the reaction MoHOF3* → MoOF3* + H* on Mo(110) | harmonic transition-state theory on optB88-vdW//rev-vdW-DF2 (remark: the same calculation in rev-vdW-DF2 missed its lab check on barriers) | decadic logarithm of the forward rate coefficient in s⁻¹ at 200 °C 11.1 | decadic logarithm of the forward rate coefficient in s⁻¹ at 300 °C 11.5 | decadic logarithm of the forward rate coefficient in s⁻¹ at 400 °C 11.8 | base-10 logarithm of the per-site reverse rate constant in s⁻¹ at 300 °C and unit coverages 5.2
reaction CHCHC* + O* → CCHC* + OH* on the Rh(111) surface | harmonic transition-state theory on rev-vdW-DF2 (remark: this method missed its lab check on barriers) | log10 of the forward rate coefficient in s⁻¹ per surface site at 200 °C, for unit coverages of the reactants -1.7 | log10 of the forward rate coefficient in s⁻¹ per surface site at 300 °C, for unit coverages of the reactants 0.9 | log10 of the forward rate coefficient in s⁻¹ per surface site at 400 °C, for unit coverages of the reactants 2.8 | base-10 logarithm of the per-site reverse rate constant in s⁻¹ at 300 °C and unit coverages 4.9
reaction Ru(dmbd)* + O* → Ru(CH3C(CH)C(CH2)CH3)* + OH* on Ru(0001), dmbd: 2,3-dimethylbutadiene | harmonic transition-state theory on rev-vdW-DF2 (remark: this method missed its lab check on barriers) | log10 of the forward rate coefficient in s⁻¹ per surface site at 200 °C, for unit coverages of the reactants -3.6 | log10 of the forward rate coefficient in s⁻¹ per surface site at 300 °C, for unit coverages of the reactants -0.7 | log10 of the forward rate coefficient in s⁻¹ per surface site at 400 °C, for unit coverages of the reactants 1.3 | base-10 logarithm of the per-site reverse rate constant in s⁻¹ at 300 °C and unit coverages 3.7
decomposition of adsorbed CHC(O)O to adsorbed CO2 and adsorbed CH on the Ir(111) surface | harmonic transition-state theory on optB88-vdW//rev-vdW-DF2 (remark: the same calculation in rev-vdW-DF2 missed its lab check on barriers) | decadic logarithm of the forward rate coefficient in s⁻¹ at 200 °C 7.2 | decadic logarithm of the forward rate coefficient in s⁻¹ at 300 °C 8.3 | decadic logarithm of the forward rate coefficient in s⁻¹ at 400 °C 9.1 | base-10 logarithm of the per-site reverse rate constant in s⁻¹ at 300 °C and unit coverages -0.6